[RPBE//r²SCAN+rVV10] α-cristobalite SiO2(101) with a single-silanol surface concentration of 4.9 × 10¹⁴ cm⁻², reaction O-AlMe2* + Me2NNH2 → O-AlMe(NHNMe2)* + CH4 (co-reactant's ligand exchange; following O-H* + AlMe3 → O-AlMe2* + CH4; the grafted Al is bonded to one O and one OH of the surface), 1.63 nm² cell (remark: r2SCAN+rVV10 missed its lab check on barriers): ΔE‡ relative to the adsorbed reactants = 0.93 eV, TS energy relative to isolated reactants = 0.40 eV, E(TS) − E(adsorbed products) = 0.73 eV
[RPBE//r²SCAN+rVV10] fluorinated β-Ga2O3(010), with 11.6 F per nm², ligand transfer F* + Ga(NMe2)3 → NMe2* + GaF(NMe2)2, which hands NMe2 to a top Ga atom (originally bonded to 3 F and 2 O), 1.37 nm² cell (remark: r2SCAN+rVV10 missed its lab check on barriers; a higher saddle may lie on the way; the surface is metastable, as it has a lower form): reaction barrier with respect to the adsorbed reactant = 1.43 eV, transition state energy with respect to the separated reactants = 0.25 eV, reverse reaction barrier with the products still adsorbed = 1.32 eV, effective barrier including desorption, defined as the largest rise from any state to a later state = 1.43 eV
[rev-vdW-DF2//r²SCAN+rVV10] otherwise bare GaP(110) surface, reaction CH3* + H* → CH4(g) (recombinative desorption) at two bonded surface atoms (Ga-CH3 and P-H), 1.25 nm² cell (remark: r2SCAN+rVV10 missed its lab check on barriers; a higher saddle may lie on the way): reaction barrier = 1.73 eV, E(TS) − E(adsorbed products) = 1.81 eV
[rev-vdW-DF2//r²SCAN+rVV10] Cl/Si(100)-(2×1) with Cl-Si-Si-Cl dimers, etch step (*Si)2(*SiCl)SiCl + H2O(g) → (*Si)2SiCl(OH) + *SiHCl (H2O breaking the Si-Si dimer bond), 1.18 nm² cell (remark: r2SCAN+rVV10 missed its lab check on barriers): reaction barrier measured from the adsorbed initial state = 1.49 eV, overall activation barrier ΔE‡ (largest uphill difference between any state and a subsequent one) = 1.49 eV
[rev-vdW-DF2//r²SCAN+rVV10] (111)-oriented germanium in which every top surface atom carries one H atom, etch step (*Ge)GeCl3 + HCl(g) → *GeH + GeCl4(g) (HCl breaking the last Ge-Ge back bond), 1.25 nm² cell (remark: r2SCAN+rVV10 missed its lab check on barriers): reaction barrier measured from the adsorbed initial state = 2.10 eV, TS energy relative to isolated reactants = 1.85 eV, E(TS) − E(adsorbed products) = 1.56 eV, overall reaction barrier, taken as the greatest climb from any state to a later one on the energy profile including desorption = 2.10 eV
[rev-vdW-DF2//r²SCAN+rVV10] otherwise H-terminated Ge(001)-(2×1), reaction SiHCl3(g) → SiHCl2* + Cl* (dissociative adsorption; SiHCl2 goes to the Ge atom and Cl to the Ga atom) at the two atoms of one dimer (bare Ge and bare Ga), 2.56 nm² cell (remark: r2SCAN+rVV10 missed its lab check on barriers): activation energy with respect to the adsorbed reactant = 0.56 eV, E_TS relative to separated reactants = 0.15 eV, activation energy of the reverse reaction = 1.42 eV, E_a,overall (largest energy increase from any state to a later one) = 0.56 eV
[HSE06-D3(BJ)//r²SCAN+rVV10] (110) MgF2 surface, ligand transfer F* + SiCl(CH3)3 → Cl* + SiF(CH3)3, which hands Cl to a top Mg atom (originally bonded to 5 F), 1.58 nm² cell (remark: r2SCAN+rVV10 missed its lab check on barriers): reaction barrier with respect to the adsorbed reactant = 0.99 eV, transition state energy with respect to the separated reactants = -0.10 eV, reverse reaction barrier with the products still adsorbed = 0.64 eV
[HSE06-D3(BJ)//r²SCAN+rVV10] hydroxylated monoclinic HfO2(-111), with 2.3 terminal OH and 2.3 bridging OH per nm², reaction O-H* + O-SiCl3* → (O)2SiCl2* + HCl (later ligand exchange; following O-H* + SiCl4 → O-SiCl3* + HCl; the grafted Si is bonded to two O of the surface), 1.31 nm² cell (remark: r2SCAN+rVV10 missed its lab check on barriers; other bonds change too; the forward barrier counts from a state in which a bond has already changed; the saddle may be that of another motion): activation energy from an intermediate = 1.30 eV, ΔE‡_rev (from an intermediate) = 0.52 eV
[PBE0-D3(BJ) on r²SCAN+rVV10 geometries] Hf2Si2O5N2 (amorphous), reaction Si-N + HCl → Si-Cl + H-N of one molecule with one Si-N bond, at one 1.75 Å bond picked for a low transition state, with the attacked Si bonded to 2 O and 2 N, and the leaving N to 3 Si at angles of 110° and 120° to the bond (remark: barely checked against measurements; a learned potential made the glass; other bonds change too; probably about 0.2 eV too low, to judge by coupled cluster on molecules; the search is unsure in glasses with a metal; includes the molecule's move from another atom, where it may react more easily; the attacked bond doesn't fully break; a higher saddle may lie on the way): energy barrier relative to the most stable pre-reaction complex at the bond = 0.52 eV
[ωB97M-V//r²SCAN+rVV10] GaN(0001), with OH on three in four of the top Ga atoms and H2O on the rest, etch step *Ga + *OH + HF(g) + NH3(g) → *Ga-F + H2O(g) + NH3(g) (HF turning OH into H2O, with NH3 as the proton's relay), 1.05 nm² cell (remark: not checked against measurements; a barrierless path may exist; a higher saddle may lie on the way; the polar slab has an unscreened field; the saddle covers only a later part of the step; the saddle may be that of another motion; the surface is metastable, as it has a lower form): activation energy from an intermediate = 0.28 eV, transition state energy with respect to the separated reactants = -0.93 eV, effective barrier including desorption, defined as the largest rise from any state to a later state = 1.21 eV
[r²SCAN+rVV10] β-Si3N4(0001) (NH2: 6.0/nm², NH: 6.0/nm²), reaction N-H* + ZnMe2 → N-ZnMe* + CH4 (first ligand exchange), 1.50 nm² cell (remark: this method missed its lab check on barriers): ΔE‡ relative to the adsorbed reactants = 1.27 eV, TS energy relative to isolated reactants = 0.67 eV, E(TS) − E(adsorbed products) = 1.67 eV, overall barrier for reaction and desorption, taken as the largest uphill energy difference from any earlier to any later state = 1.27 eV
[RPBE//r²SCAN+rVV10] bare TiN(100) facet, reaction Ta(NMe2)5 → Ta(NMe2)4* + NMe2* (dissociative adsorption), 1.16 nm² cell (remark: r2SCAN+rVV10 missed its lab check on barriers; crowded by its periodic images; its electronic state is in doubt; the path was followed in a higher electronic state): activation energy with respect to the adsorbed reactant = 0.49 eV, E_TS relative to separated reactants = 2.82 eV, activation energy of the reverse reaction = 0.13 eV, E_a,overall (largest energy increase from any state to a later one) = 2.82 eV
[r²SCAN+rVV10] HfSiO4 (amorphous), reaction Si-O + NH3 → Si-NH2 + H-O of one molecule with one Si-O bond, at one 1.6 Å bond picked for a low transition state, with the attacked Si bonded to 4 O, and the leaving O to 2 Si at an angle of 130° to the bond (remark: barely checked against measurements; a learned potential made the glass; other bonds change too; probably about 0.2 eV too low, to judge by coupled cluster on molecules; the search is unsure in glasses with a metal; includes the molecule's move from another atom, where it may react more easily; the attacked bond doesn't fully break): energy barrier relative to the most stable pre-reaction complex at the bond = 1.53 eV
[r²SCAN+rVV10] amorphous Al2O3 at zero adsorbate coverage, ligand transfer O* + MoF6 → O-MoF5* + F*, which hands F to a top Al atom (originally bonded to 3 O), 1.11 nm² cell (remark: not checked against measurements; a higher saddle may lie on the way; a ligand has nearly transferred in the adsorbed state; one patch of a glass that a learned potential made): reaction barrier with respect to the adsorbed reactant = 0.16 eV
[RPBE//r²SCAN+rVV10] clean (110) face of GaSb, reaction Sb(CH3)3(g) → Sb(CH3)2* + CH3* (dissociative adsorption; Sb(CH3)2 goes to the Sb atom and CH3 to the Ga atom) at two bonded surface atoms (bare Ga and bare Sb), 1.58 nm² cell (remark: r2SCAN+rVV10 missed its lab check on barriers; a higher saddle may lie on the way): activation energy with respect to the adsorbed reactant = 1.78 eV, E_TS relative to separated reactants = 1.67 eV, activation energy of the reverse reaction = 1.93 eV
[RPBE//r²SCAN+rVV10] bare cubic TaN(100), distorted, etch step *NH2 + *NH → *N + NH3(g) (NH3 forming from NH2 and a neighbouring NH; once the site has reacted with 3 HCl), 1.54 nm² cell (remark: not checked against measurements; a higher saddle may lie on the way; its electronic state is in doubt; other bonds change too; the ideal slab's distortion is peculiar to this cell; the initial surface may have a lower form; the reference surface relaxed to a lower form; the saddle covers only a later part of the step): forward activation energy = 1.01 eV